underdense amorphous InGaZnO4 of density 5.53 g/cm³, Zn atom (bonded to 4 O; 3.56 Å from the defect) at interstitial H (charge +1; as a hydroxyl; nearest metals In at 2.6 Å, Zn at 2.7 Å, In at 2.8 Å, Ga at 3.0 Å and In at 3.1 Å)
functional: LAK on r2SCAN geometries
remark: such values missed their lab check; a learned potential made the glass
⁶⁷Zn quadrupole coupling constant (C_Q): -27.3 MHz